α-Po | DFT (PBEsol) | bulk modulus 53 GPa